Computed values

Q: What does r2SCAN+U give for La$_2$MnSnO$_6$ (R-3)?
A: The number of 5s electrons per tin atom in filled states is 0.6, the DOS-weighted average of E − E$_{VBM}$ over occupied Sn 5s states is -7.99 eV, the number of 5p electrons per tin atom in filled states is 0.8, the DOS-weighted average of E − E$_{VBM}$ over occupied Sn 5p states is -5.45 eV, the number of 2p electrons per oxygen atom in filled states is 5.0 and the DOS-weighted average of E − E$_{VBM}$ over occupied O 2p states is -3.71 eV.

Q: What does r2SCAN+rVV10 give for SnAs2Te4 (Cmcm)?
A: The number of 4p electrons per arsenic atom in filled states is 3.0, the mean energy of the filled arsenic 4p states measured from the Fermi level is -4.22 eV, the number of 5s electrons per tellurium atom in filled states is 1.9, the mean energy of the filled tellurium 5s states measured from the Fermi level is -11.13 eV, the number of 5p electrons per tellurium atom in filled states is 4.1 and the mean energy of the filled tellurium 5p states measured from the Fermi level is -2.72 eV.

Task: estimate the DFT-r2SCAN result for LaRh2GeSi (I4mm).
Answer: number of 4s electrons per germanium atom in filled states 1.3, mean energy of the filled germanium 4s states measured from the Fermi level -9.39 eV, number of 4p electrons per germanium atom in filled states 2.7, mean energy of the filled germanium 4p states measured from the Fermi level -3.57 eV, number of 3p electrons per silicon atom in filled states 2.6 and mean energy of the filled silicon 3p states measured from the Fermi level -3.81 eV

Q: What does DFT-r2SCAN give for NaSr2YF8 (I-4m2)?
A: The number of 4d electrons per yttrium atom in filled states is 0.9, the DOS-weighted average of E − E$_{VBM}$ over occupied Y 4d states is -1.98 eV, the number of 2p electrons per fluorine atom in filled states is 5.7 and the DOS-weighted average of E − E$_{VBM}$ over occupied F 2p states is -1.16 eV.

Task: estimate the DFT-r2SCAN result for CoAu3Zn4 (P4/mmm).
Answer: number of 3d electrons per cobalt atom in filled states 8.0, mean energy of the filled cobalt 3d states measured from the Fermi level -2.18 eV, number of 5d electrons per gold atom in filled states 9.8, mean energy of the filled gold 5d states measured from the Fermi level -5.14 eV, number of 3d electrons per zinc atom in filled states 10 and mean energy of the filled zinc 3d states measured from the Fermi level -7.75 eV

Q: What does r2SCAN+U give for ZnCr2PaO8 (F222)?
A: The number of 5f electrons per protactinium atom in filled states is 1.4, the DOS-weighted average of E − E$_{VBM}$ over occupied Pa 5f states is -3.62 eV, the number of 2p electrons per oxygen atom in filled states is 4.7 and the DOS-weighted average of E − E$_{VBM}$ over occupied O 2p states is -3.96 eV.

Task: estimate the DFT-r2SCAN result for TiFeCuSn (F-43m).
Answer: number of 3d electrons per titanium atom in filled states 3.0, mean energy of the filled titanium 3d states measured from the Fermi level -2.01 eV, number of 3d electrons per iron atom in filled states 6.9, mean energy of the filled iron 3d states measured from the Fermi level -2.25 eV, number of 3d electrons per copper atom in filled states 9.7 and mean energy of the filled copper 3d states measured from the Fermi level -3.96 eV

Q: What does DFT-r2SCAN give for CeNiSb$_2$ (P2$_1$/m)?
A: The number of 5s electrons per antimony atom in filled states is 1.6, the mean energy of the filled antimony 5s states measured from the Fermi level is -9.52 eV, the number of 5p electrons per antimony atom in filled states is 3.4 and the mean energy of the filled antimony 5p states measured from the Fermi level is -2.99 eV.

Q: What does r2SCAN+rVV10 give for Rb$_3$Y$_2$BiSe$_6$ (C2/m)?
A: The number of 4p electrons per selenium atom in filled states is 4.9 and the DOS-weighted average of E − E$_{VBM}$ over occupied Se 4p states is -1.43 eV.

Q: What does DFT-r2SCAN give for Rb$_2$BiNpO$_6$ (Fm-3m)?
A: The number of 4p electrons per rubidium atom in filled states is 5.9, the DOS-weighted average of E − E$_{VBM}$ over occupied Rb 4p states is -9.26 eV, the number of 6s electrons per bismuth atom in filled states is 1.8, the DOS-weighted average of E − E$_{VBM}$ over occupied Bi 6s states is -8.16 eV, the number of 6p electrons per bismuth atom in filled states is 1.2 and the DOS-weighted average of E − E$_{VBM}$ over occupied Bi 6p states is -3.82 eV.

Q: What does DFT-r2SCAN give for La8Rh5Cu (I-4)?
A: The number of 5d electrons per lanthanum atom in filled states is 2.1, the mean energy of the filled lanthanum 5d states measured from the Fermi level is -2.09 eV, the number of 4f electrons per lanthanum atom in filled states is 0.2, the mean energy of the filled lanthanum 4f states measured from the Fermi level is -1.99 eV, the number of 4d electrons per rhodium atom in filled states is 8.4 and the mean energy of the filled rhodium 4d states measured from the Fermi level is -2.47 eV.

Q: What does DFT-r2SCAN give for MoRh$_6$Pd (P4/mmm)?
A: The number of 4d electrons per molybdenum atom in filled states is 5.0, the mean energy of the filled molybdenum 4d states measured from the Fermi level is -3.41 eV, the number of 4d electrons per rhodium atom in filled states is 8.2, the mean energy of the filled rhodium 4d states measured from the Fermi level is -3.00 eV, the number of 4d electrons per palladium atom in filled states is 9.2 and the mean energy of the filled palladium 4d states measured from the Fermi level is -3.19 eV.

Q: What does DFT-r2SCAN give for Hf$_3$GeO$_8$ (P-43m)?
A: The number of 2p electrons per oxygen atom in filled states is 5.0 and the DOS-weighted average of E − E$_{VBM}$ over occupied O 2p states is -2.55 eV.

Task: estimate the r2SCAN+rVV10 result for C$_{14}$H$_{24}$Ag$_2$F$_4$O$_4$S$_4$ (P-1).
Answer: number of 4d electrons per silver atom in filled states 9.9, DOS-weighted average of E − E$_{VBM}$ over occupied Ag 4d states -2.54 eV, number of 1s electrons per hydrogen atom in filled states 0.7, DOS-weighted average of E − E$_{VBM}$ over occupied H 1s states -5.76 eV, number of 2p electrons per carbon atom in filled states 2.8 and DOS-weighted average of E − E$_{VBM}$ over occupied C 2p states -5.70 eV

Task: estimate the DFT-r2SCAN result for Mn$_6$Fe$_7$ (R-3m).
Answer: number of 3d electrons per manganese atom in filled states 5.6, mean energy of the filled manganese 3d states measured from the Fermi level -2.98 eV, number of 3d electrons per iron atom in filled states 6.8 and mean energy of the filled iron 3d states measured from the Fermi level -2.40 eV

Task: estimate the DFT-r2SCAN result for Rh$_2$GaB$_2$ (I4/mmm).
Answer: number of 4d electrons per rhodium atom in filled states 8.2, mean energy of the filled rhodium 4d states measured from the Fermi level -3.90 eV, number of 4s electrons per gallium atom in filled states 1.1, mean energy of the filled gallium 4s states measured from the Fermi level -7.91 eV, number of 4p electrons per gallium atom in filled states 2.1 and mean energy of the filled gallium 4p states measured from the Fermi level -4.50 eV

Task: estimate the DFT-r2SCAN result for MnPF (P-1).
Answer: number of 3d electrons per manganese atom in filled states 5.3, DOS-weighted average of E − E$_{VBM}$ over occupied Mn 3d states -2.92 eV, number of 3p electrons per phosphorus atom in filled states 3.6, DOS-weighted average of E − E$_{VBM}$ over occupied P 3p states -3.68 eV, number of 2p electrons per fluorine atom in filled states 5.7 and DOS-weighted average of E − E$_{VBM}$ over occupied F 2p states -6.27 eV

Q: What does DFT-r2SCAN give for Ni$_2$SnGe (Pbcm)?
A: The number of 3d electrons per nickel atom in filled states is 8.9, the mean energy of the filled nickel 3d states measured from the Fermi level is -2.28 eV, the number of 5s electrons per tin atom in filled states is 1.5, the mean energy of the filled tin 5s states measured from the Fermi level is -7.55 eV, the number of 5p electrons per tin atom in filled states is 2.7 and the mean energy of the filled tin 5p states measured from the Fermi level is -3.69 eV.

Q: What does r2SCAN+rVV10 give for BaTeF (C2/m)?
A: The number of 5p electrons per barium atom in filled states is 6.0, the DOS-weighted average of E − E$_{VBM}$ over occupied Ba 5p states is -12.51 eV, the number of 5s electrons per tellurium atom in filled states is 1.8, the DOS-weighted average of E − E$_{VBM}$ over occupied Te 5s states is -10.17 eV, the number of 5p electrons per tellurium atom in filled states is 4.7 and the DOS-weighted average of E − E$_{VBM}$ over occupied Te 5p states is -1.59 eV.

Task: estimate the DFT-r2SCAN result for Ba$_2$Cu$_2$AsP (P-6m2).
Answer: number of 4p electrons per arsenic atom in filled states 4.7, mean energy of the filled arsenic 4p states measured from the Fermi level -2.68 eV, number of 3p electrons per phosphorus atom in filled states 4.7 and mean energy of the filled phosphorus 3p states measured from the Fermi level -2.78 eV

Task: estimate the r2SCAN+rVV10 result for In2SnTe4 (P-42m).
Answer: number of 5s electrons per indium atom in filled states 1.1, DOS-weighted average of E − E$_{VBM}$ over occupied In 5s states -6.78 eV, number of 5p electrons per indium atom in filled states 1.7, number of 5s electrons per tin atom in filled states 1.9, DOS-weighted average of E − E$_{VBM}$ over occupied Sn 5s states -6.32 eV and number of 5p electrons per tin atom in filled states 1.9

Task: estimate the DFT-r2SCAN result for Tb$_2$SiO$_4$Se (Pbcm).
Answer: number of 4p electrons per selenium atom in filled states 4.8 and DOS-weighted average of E − E$_{VBM}$ over occupied Se 4p states -1.75 eV

Q: What does r2SCAN+U give for MnV$_4$O$_{12}$ (P1)?
A: The number of 3d electrons per manganese atom in filled states is 4.8, the DOS-weighted average of E − E$_{VBM}$ over occupied Mn 3d states is -3.77 eV, the number of 3d electrons per vanadium atom in filled states is 2.8, the DOS-weighted average of E − E$_{VBM}$ over occupied V 3d states is -3.44 eV, the number of 2p electrons per oxygen atom in filled states is 4.7 and the DOS-weighted average of E − E$_{VBM}$ over occupied O 2p states is -2.60 eV.

Task: estimate the DFT-r2SCAN result for LaAc(AsO$_4$)$_2$ (I-4m2).
Answer: number of 5f electrons per actinium atom in filled states 0.4, DOS-weighted average of E − E$_{VBM}$ over occupied Ac 5f states -1.81 eV, number of 4s electrons per arsenic atom in filled states 0.5, DOS-weighted average of E − E$_{VBM}$ over occupied As 4s states -7.53 eV, number of 4p electrons per arsenic atom in filled states 1.2 and DOS-weighted average of E − E$_{VBM}$ over occupied As 4p states -4.11 eV

Task: estimate the DFT-r2SCAN result for La$_6$Co$_{13}$Bi (I4/mcm).
Answer: number of 6s electrons per bismuth atom in filled states 1.6, mean energy of the filled bismuth 6s states measured from the Fermi level -11.02 eV, number of 6p electrons per bismuth atom in filled states 3.7 and mean energy of the filled bismuth 6p states measured from the Fermi level -2.63 eV

Task: estimate the r2SCAN+U result for CoPdRh$_2$O$_6$ (Cmmm).
Answer: number of 3d electrons per cobalt atom in filled states 7.2, mean energy of the filled cobalt 3d states measured from the Fermi level -3.53 eV, number of 4d electrons per palladium atom in filled states 8.3, mean energy of the filled palladium 4d states measured from the Fermi level -2.88 eV, number of 4d electrons per rhodium atom in filled states 7.0 and mean energy of the filled rhodium 4d states measured from the Fermi level -2.97 eV

Q: What does r2SCAN+rVV10 give for Y2AgSe (R-3m)?
A: The number of 4d electrons per yttrium atom in filled states is 2.1, the mean energy of the filled yttrium 4d states measured from the Fermi level is -2.39 eV, the number of 4d electrons per silver atom in filled states is 9.7, the mean energy of the filled silver 4d states measured from the Fermi level is -5.25 eV, the number of 4p electrons per selenium atom in filled states is 4.6 and the mean energy of the filled selenium 4p states measured from the Fermi level is -4.64 eV.

Task: estimate the DFT-r2SCAN result for Zr$_4$Ni$_3$As$_8$ (P-4m2).
Answer: number of 4p electrons per arsenic atom in filled states 3.6 and mean energy of the filled arsenic 4p states measured from the Fermi level -4.16 eV

Q: What does DFT-r2SCAN give for Sc$_2$Ni$_3$RhSi$_4$ (P-4m2)?
A: The number of 3d electrons per scandium atom in filled states is 1.9, the mean energy of the filled scandium 3d states measured from the Fermi level is -2.35 eV, the number of 3d electrons per nickel atom in filled states is 8.9, the mean energy of the filled nickel 3d states measured from the Fermi level is -2.75 eV, the number of 4d electrons per rhodium atom in filled states is 8.4 and the mean energy of the filled rhodium 4d states measured from the Fermi level is -3.63 eV.

Task: estimate the DFT-r2SCAN result for Ca$_2$AgGe (Fm-3m).
Answer: number of 4d electrons per silver atom in filled states 9.9, mean energy of the filled silver 4d states measured from the Fermi level -4.88 eV, number of 4s electrons per germanium atom in filled states 1.7, mean energy of the filled germanium 4s states measured from the Fermi level -7.92 eV, number of 4p electrons per germanium atom in filled states 4.1 and mean energy of the filled germanium 4p states measured from the Fermi level -1.49 eV

Task: estimate the DFT-r2SCAN result for Hf$_6$CP$_2$ (P2$_1$/c).
Answer: number of 5d electrons per hafnium atom in filled states 3.1, mean energy of the filled hafnium 5d states measured from the Fermi level -2.44 eV, number of 2p electrons per carbon atom in filled states 3.3, mean energy of the filled carbon 2p states measured from the Fermi level -3.65 eV, number of 3p electrons per phosphorus atom in filled states 3.7 and mean energy of the filled phosphorus 3p states measured from the Fermi level -4.57 eV

Task: estimate the DFT-r2SCAN result for Nb$_5$Al$_3$B (P6$_3$/mcm).
Answer: number of 4d electrons per niobium atom in filled states 4.2, mean energy of the filled niobium 4d states measured from the Fermi level -2.14 eV, number of 3p electrons per aluminum atom in filled states 2.2, mean energy of the filled aluminum 3p states measured from the Fermi level -2.36 eV, number of 2p electrons per boron atom in filled states 2.3 and mean energy of the filled boron 2p states measured from the Fermi level -3.15 eV